DFT results

As vacancy near the interface of Al2O3 on cation-terminated In0.5Ga0.5As(001), 4.9 Å from interface 1 toward the In0.5Ga0.5As bulk, top cation-terminated (001) In0.5Ga0.5As/Al2O3 boundary, bonds to 2 Ga + 2 In by DFT-HSE06 (remark: one site in one model; one charge is only metastable; includes a wider rearrangement of the stack; not converged with the cell's size; this method missed its lab check; includes rebonding) -> vertical CTL from q = 0 to q = -1 with respect to the In0.5Ga0.5As VBM 1.16 eV, reorganisation energy released in charge state -1 after vertical charge transition from 0 0.46 eV, vertical CTL from q = -1 to q = 0 with respect to the In0.5Ga0.5As VBM 0.33 eV, reorganisation energy released in charge state 0 after vertical charge transition from -1 0.37 eV, mass-weighted atomic displacement on charge capture or emission, ΔQ (0/-1) 17.5 amu^½ Å